{"formula": "polar Pca2_1 Hf0.5Zr0.5O2(001) slab between the Ti faces of two TiN(111) electrodes shorted together", "case": "8 cation planes thick, ordered alloy, rock-salt TiN strained to fit the film, abrupt single-domain model, polarization counted from cubic fluorite, with Ta in place of all the outermost cations and 1/2 O added for each outermost cation at its top interface, at the top electrode", "xc": "PBEsol with a finer k-mesh on r2SCAN+rVV10 geometries", "remark": "the same calculation in r2SCAN+rVV10 missed its lab check; includes any change in the interface's bonding", "change in electron barrier height on polarisation reversal (pointing away from the electrode minus towards it) [eV]": 0.15}
{"formula": "amorphous oxide with a metal composition of In:Ga:Zn = 1:4:1", "case": "Ga atom (bonded to 4 O and 1 H; to 4 O without the defect; 1.81 Å from the defect) at interstitial H (charge -1; as H on metal; nearest metals Ga at 1.6 Å, Ga at 1.8 Å, Zn at 2.8 Å, Ga at 3.1 Å and In at 3.2 Å)", "xc": "HSE06 on r2SCAN geometries", "remark": "such values missed their lab check; a learned potential made the glass; usually not the lowest form at this charge", "nuclear quadrupole coupling constant C_Q of ⁷¹Ga [MHz]": 13.4}
{"formula": "Hf-for-W substitution in amorphous W39Si23N38", "case": "average over sites", "xc": "PBEsol on r2SCAN geometries", "remark": "not checked against measurements; a learned potential made the glass", "formation energy of the substitutional atom, bulk Hf and W references [eV]": -1.81}
{"formula": "amorphous oxide with a metal composition of In:Ga:Zn = 3:1:1", "case": "Zn atom (bonded to 4 O at 1.91 to 2.02 Å), quenched sample no. 6, free of defects", "xc": "r2SCAN", "remark": "such values missed their lab check; a learned potential made the glass", "nuclear quadrupole coupling constant C_Q of ⁶⁷Zn [MHz]": 15.8, "EFG asymmetry parameter η": 0.62}